First-principles data

Formula & Symmetry & System & Method & out-of-plane strain normal to (11$\bar{2}$0) [%] \\
\hline
MgIr$_{2}$Sn$_{2}$ & P$\bar{3}$m1, No. 164 & (11$\bar{2}$0) in-plane biaxial strain of +0.75% & r²SCAN & -0.724 \\
wurtzite boron nitride & - & (11$\bar{2}$0) in-plane biaxial strain of -0.5% & r²SCAN & 0.100 \\
hexagonal molybdenum monophosphide & - & (11$\bar{2}$0) in-plane biaxial strain of -3% & r²SCAN & 2.667 \\
alpha-trisilicon tetranitride & P31c, No. 159 & (11$\bar{2}$0) in-plane biaxial strain of +3% & r²SCAN & -1.816 \\
Ga$_{2}$AlN$_{2}$P & P3m1, No. 156 & (11$\bar{2}$0) in-plane biaxial strain of -2% & r²SCAN & 1.307 \\
molybdenum mononitride & P6$_{3}$/mmc, No. 194 & (11$\bar{2}$0) in-plane biaxial strain of +1.2% & r²SCAN & -0.754 \\
Rb$_{2}$LiAlF$_{6}$ & P$\bar{3}$m1, No. 164 & (11$\bar{2}$0) in-plane biaxial strain of -2% & HSE06 & 0.948 \\
InAlP2 & R3m & +1% biaxial strain in the (11-20) plane & r²SCAN & -0.627 \\
HfPt$_{2}$Ga & P6$_{3}$/mmc, No. 194 & (11$\bar{2}$0) in-plane biaxial strain of +0.75% & r²SCAN & -0.731 \\
MgCd$_{3}$Zn$_{2}$Se$_{6}$ & P3m1, No. 156 & (11$\bar{2}$0) in-plane biaxial strain of +0.8% & HSE06 & -0.769 \\
LaPbSbO$_{6}$ & P312, No. 149 & (11$\bar{2}$0) in-plane biaxial strain of +1% & r²SCAN & -0.980 \\
rocksaline MgMoN$_{2}$ & - & (11$\bar{2}$0) in-plane biaxial strain of +1.6% & r²SCAN & -0.677 \\
Zn$_{2}$STe & P3m1, No. 156 & (11$\bar{2}$0) in-plane biaxial strain of +2.4% & HSE06 & -1.629 \\
Cu3Sn & P63/mmc & -1.5% biaxial strain in the (11-20) plane & r²SCAN & 1.998 \\
MgCd$_{4}$S$_{5}$ & R3m, No. 160 & (11$\bar{2}$0) in-plane biaxial strain of -2.4% & HSE06 & 2.405 \\
Pb2MgSnTe4 & R3m & -1% biaxial strain in the (11-20) plane & HSE06 & 0.822 \\
Ti$_{2}$CuAg$_{3}$ & P$\bar{6}$m2, No. 187 & (11$\bar{2}$0) in-plane biaxial strain of -0.75% & r²SCAN & 0.611 \\
Be2Zn3Se4Te & R3m & -3% biaxial strain in the (11-20) plane & HSE06 & 2.219 \\
AgAlO2 & P63/mmc & +1.5% biaxial strain in the (11-20) plane & r²SCAN & -0.694 \\
Ni$_{2}$In$_{3}$ & P$\bar{3}$m1, No. 164 & (11$\bar{2}$0) in-plane biaxial strain of -1% & r²SCAN & 0.866 \\
B4 magnesium selenide & - & (11$\bar{2}$0) in-plane biaxial strain of +2.4% & r²SCAN & -2.171 \\
15R-carborundum & - & (11$\bar{2}$0) in-plane biaxial strain of +0.8% & HSE06 & -0.248 \\
δ-Pd2Al3 & P-3m1 & -1% biaxial strain in the (11-20) plane & r²SCAN & 0.765 \\
InAl$_{3}$Sb$_{4}$ & P3m1, No. 156 & (11$\bar{2}$0) in-plane biaxial strain of +2% & HSE06 & -1.132 \\